formula; space group; case; method; ionization potential [eV]
InK3As2; Ibam, No. 72; (010) slab; r²SCAN+rVV10; 2.5
MoCa3O6; P21/c, No. 14; (112) slab; r²SCAN+rVV10; 5.7
beta-Ag2Te; P21/c, No. 14; (31-2) slab; RPBE; 4.8
CuLaOTe; P4/nmm, No. 129; (102) slab; DFT (r2SCAN); 3.6
monoclinic Nb2SrO6; -; (012) slab; DFT (r2SCAN); 6.1
V2Ca2BaO8; P-3, No. 147; (10-11) slab; r²SCAN+U; 7.3
CuLaBaTe3; Cmcm, No. 63; (130) slab; DFT (r2SCAN); 4.3
ThTaN3; Pm-3m; (110) surface; r²SCAN+rVV10; 5.2
Rb2SnTe5; I4/mcm; (100) surface; r²SCAN+rVV10; 4.9
Cd4ZnTe5; R3m; (11-20) surface; DFT (r2SCAN); 5.5
In2LiPSe2; I-4m2, No. 119; (001) slab; r²SCAN+rVV10; 4.8
SnZnAg2S4; I-42m, No. 121; (001) slab; r²SCAN+rVV10; 5.3